DFT results

DFT (r2SCAN) predicts that Ba$_3$GaPd$_3$Si$_2$Zn$_3$ in No. 8 has an average nearest-neighbor distance around Ga (CN = 6) of 2.588 Å and an average nearest-neighbor distance around Si (CN = 6) of 2.559 Å.
DFT-PBEsol predicts that orthorhombic LaGaO3 in Pnma has an average nearest-neighbor distance around Ga (CN = 6) of 1.983 Å.